Simulation summary

* bare Cu(111) slab, reaction Ru(tmm)(CO)3 → Ru(tmm)(CO)2* + CO* (Ru(tmm)(CO)3 = tricarbonyl(trimethylenemethane)ruthenium) at a full inhibitor layer of p-toluidine (bound by toluidine → C7H8N* + ½ H2; 4.0 per nm²), less one molecule per cell,, slab cell with a surface area of 1.48 nm²: rev-vdW-DF2//r2SCAN+rVV10 (remark: not checked against measurements; the inhibitors move aside, over an unknown barrier; the top may be a constrained point on the way into the layer) TS energy relative to separated reactants 0.16 eV, transition-state energy difference between the inhibited and uninhibited surfaces (inhibited − uninhibited, each at its best site) 0.21 eV
* NiSi(010) (bare, space group Pnma, shortest axis b), reaction Hf(NMe2)4 → Hf(NMe2)3* + NMe2* (Hf(NMe2)4 = tetrakis(dimethylamido)hafnium) at a full inhibitor layer of aniline (bound by aniline → C6H6N* + H*; 2.7 per nm²), slab cell with a surface area of 1.13 nm²: rev-vdW-DF2//r2SCAN+rVV10 (remark: not checked against measurements; from a constrained structure, not a true saddle; the slab has a lower form) TS energy relative to separated reactants 1.78 eV, activation energy from the adsorbed state 2.71 eV, transition-state energy difference between the inhibited and uninhibited surfaces (inhibited − uninhibited, each at its best site) 3.81 eV
* wurtzite CoO(0001) with 5.7 bridging OH per nm² (a model of native cobalt oxide), reaction [C4H9S]* + Ru(tmm)(CO)3 → [C4H9S]Ru(tmm)(CO)2* + CO (Ru(tmm)(CO)3 = tricarbonyl(trimethylenemethane)ruthenium) at a full inhibitor layer of butanethiol (bound by BuSH + OH* → C4H9S* + H2O; 5.7 per nm²), slab cell with a surface area of 1.40 nm²: rev-vdW-DF2//r2SCAN+rVV10 (remark: not checked against measurements; from a constrained structure, not a true saddle; this method nearly closes the oxide's gap) TS energy relative to separated reactants 6.42 eV, activation energy from the adsorbed state 6.74 eV
* bare W(110), reaction [C6H6N]* + Hf(MeCp)2Me2 → Me* + [C6H6N]Hf(MeCp)2Me* (Hf(MeCp)2Me2 = dimethylbis(methylcyclopentadienyl)hafnium) at a full inhibitor layer of aniline (bound by aniline → C6H6N* + ½ H2; 2.7 per nm²), 1.48 nm² cell: optB88-vdW//r2SCAN+rVV10 (remark: not checked against measurements) TS energy relative to separated reactants 0.25 eV, activation energy from the adsorbed state 1.28 eV, reaction energy from the separated reactants to the adsorbed products -1.02 eV
* amorphous HfO2 surface with 6.7 F atoms per nm², reaction Ru(EtCp)2 → Ru(EtCp)* + EtCp* (Ru(EtCp)2 = bis(ethylcyclopentadienyl)ruthenium) at a full inhibitor layer of aniline (bound by aniline → aniline*; 3.3 per nm²), slab cell with a surface area of 1.19 nm²: optB88-vdW//r2SCAN+rVV10 (remark: not checked against measurements; from a constrained structure, not a true saddle; one patch of a glass that a learned potential made; the slab has a lower form) TS energy relative to separated reactants 3.44 eV, activation energy from the adsorbed state 4.52 eV
* clean TiN(100), reaction [C6H5S]* + Mo(CO)6 → [C6H5S]Mo(CO)5* + CO at a full inhibitor layer of benzenethiol (bound by PhSH → C6H5S* + ½ H2; 2.8 per nm²), slab cell with a surface area of 1.78 nm²: rev-vdW-DF2//r2SCAN+rVV10 (remark: not checked against measurements; an unconfirmed saddle) TS energy relative to separated reactants 0.81 eV
* bare Ru(0001) slab, reaction Ru(tmm)(CO)3 → Ru(tmm)(CO)2* + CO* (Ru(tmm)(CO)3 = tricarbonyl(trimethylenemethane)ruthenium) at a full inhibitor layer of butyltrihydroxysilane (bound by Si(nBu)(OH)3 → SiC4H11O3* + ½ H2; 5.1 per nm²), slab cell with a surface area of 1.57 nm²: optB88-vdW//r2SCAN+rVV10 (remark: not checked against measurements; a structure isn't fully relaxed; from a constrained structure, not a true saddle; the inhibitors move aside, over an unknown barrier) TS energy relative to separated reactants 5.37 eV, activation energy from the adsorbed state 5.91 eV, transition-state energy difference between the inhibited and uninhibited surfaces (inhibited − uninhibited, each at its best site) 8.52 eV
* bare C54-TiSi2(001), reaction [C2H5O]* + MoCl5 → Cl* + [C2H5O]MoCl4* at a full inhibitor layer of ethanol (bound by EtOH → C2H5O* + H*; 5.1 per nm²), less one molecule per cell,, 1.57 nm² cell: optB88-vdW//r2SCAN+rVV10 (remark: not checked against measurements; from a constrained structure, not a true saddle; the slab has a lower form) TS energy relative to separated reactants -1.37 eV, activation energy from the adsorbed state 1.13 eV
* amorphous Al2O3 with 7.2 OH per nm², reaction acetone → acetone* (bound by its C and its O, with one of the surface's OH pulled off it and onto the C in the product's settled form), 1.11 nm² cell: ωB97M-V//r2SCAN+rVV10 (remark: r2SCAN+rVV10 missed its lab check on barriers; a lower path may exist; one patch of a glass that a learned potential made; the slab has a lower form) TS energy relative to separated reactants 0.04 eV
* hydroxyl-covered wurtzite ZnO(0001) (bridging OH coverage 5.6 nm⁻²), reaction O-H* + HfCl4 → O-HfCl3* + HCl at a full inhibitor layer of aniline (bound by aniline + OH* → C6H6N* + H2O; 4.9 per nm²), less one molecule per cell,, slab cell with a surface area of 1.44 nm²: optB88-vdW//r2SCAN+rVV10 (remark: not checked against measurements; from a constrained structure, not a true saddle; the polar slab has an unscreened field; the reference layer relaxed to a lower form; the true top may be higher) TS energy relative to separated reactants 0.74 eV, activation energy from the adsorbed state 1.46 eV, transition-state energy difference between the inhibited and uninhibited surfaces (inhibited − uninhibited, each at its best site) 3.34 eV
* bare Mo(110) slab, reaction AlCl3 → AlCl2* + Cl* at a full inhibitor layer of aniline (bound by aniline → C6H6N* + ½ H2; 2.6 per nm²), slab cell with a surface area of 1.54 nm²: r2SCAN+rVV10 (remark: not checked against measurements; the inhibitors move aside, over an unknown barrier) TS energy relative to separated reactants 0.32 eV, activation energy from the adsorbed state 2.21 eV, transition-state energy difference between the inhibited and uninhibited surfaces (inhibited − uninhibited, each at its best site) 3.01 eV, reaction energy from the separated reactants to the adsorbed products -0.26 eV
* a-Si3N4 with 4.3 NH2/nm² and 4.3 NH/nm², reaction [C2H5S2]* + Ru(tmm)(CO)3 → [C2H5S2]Ru(tmm)(CO)2* + CO (Ru(tmm)(CO)3 = tricarbonyl(trimethylenemethane)ruthenium) at a full inhibitor layer of 1,2-ethanedithiol (bound by ethanedithiol + NH2* → C2H5S2* + NH3; 3.4 per nm²), slab cell with a surface area of 1.16 nm²: rev-vdW-DF2//r2SCAN+rVV10 (remark: not checked against measurements; an unconfirmed saddle; its edge-sharing tetrahedra may be unusually reactive; one patch of a glass that a learned potential made; the reference layer relaxed to a lower form; the slab has a lower form) TS energy relative to separated reactants 1.17 eV
* bare NiAl(110), reaction Hf(NMe2)4 → Hf(NMe2)3* + NMe2* (Hf(NMe2)4 = tetrakis(dimethylamido)hafnium) at a full inhibitor layer of butanethiol (bound by BuSH → C4H9S* + ½ H2; 6.5 per nm²), less one molecule per cell,, 0.92 nm² cell: r2SCAN+rVV10 (remark: not checked against measurements; a lower path may exist; a surface atom is drawn up, over an unknown barrier; an inhibitor lifts off the surface, over an unknown barrier; an unconfirmed saddle; includes a rearrangement of the surface; the inhibitors move aside, over an unknown barrier; the reference layer relaxed to a lower form) TS energy relative to separated reactants 1.82 eV, activation energy from the adsorbed state 2.67 eV, transition-state energy difference between the inhibited and uninhibited surfaces (inhibited − uninhibited, each at its best site) 3.57 eV
* OH-terminated amorphous SiO2 (4.1 OH nm⁻²), reaction O-H* + HfCl4 → O-HfCl3* + HCl at a full inhibitor layer of (tert-butyl)(dimethylamino)dimethylsilane (bound by SiMe2(tBu)(NMe2) + H* → SiC6H15* + C2H7N; 2.1 per nm²), slab cell with a surface area of 1.45 nm²: ωB97M-V//r2SCAN+rVV10 (remark: not checked against measurements; one patch of a glass that a learned potential made; the slab has a lower form) TS energy relative to separated reactants -0.02 eV, activation energy from the adsorbed state 0.93 eV, transition-state energy difference between the inhibited and uninhibited surfaces (inhibited − uninhibited, each at its best site) 0.69 eV, reaction energy from the separated reactants to the adsorbed products -0.33 eV, E(separated products) − E(separated reactants) -0.09 eV
* CoSi2(111) terminating in a Si-Co-Si sandwich layer, without adsorbates, reaction [C4H9S]* + Hf(NMe2)4 → NMe2* + [C4H9S]Hf(NMe2)3 (Hf(NMe2)4 = tetrakis(dimethylamido)hafnium) at a full inhibitor layer of butanethiol (bound by BuSH → C4H9S* + H*; 3.6 per nm²), less one molecule per cell,, slab cell with a surface area of 1.10 nm²: r2SCAN+rVV10 (remark: not checked against measurements) TS energy relative to separated reactants 0.21 eV, activation energy from the adsorbed state 1.28 eV, reaction energy from the separated reactants to the adsorbed products 0.16 eV, E(separated products) − E(separated reactants) 0.39 eV
* amorphous MoO3 with an OH density of 4.1 nm⁻², as a model of native Mo oxide, reaction [C2H5O]* + HfCl4 → Cl* + [C2H5O]HfCl3 at a full inhibitor layer of ethanol (bound by EtOH + OH* → C2H5O* + H2O; 3.4 per nm²), slab cell with a surface area of 1.46 nm²: HSE06-D3(BJ)//r2SCAN+rVV10 (remark: not checked against measurements; from a constrained structure, not a true saddle; one patch of a glass that a learned potential made) TS energy relative to separated reactants -0.65 eV, activation energy from the adsorbed state 1.01 eV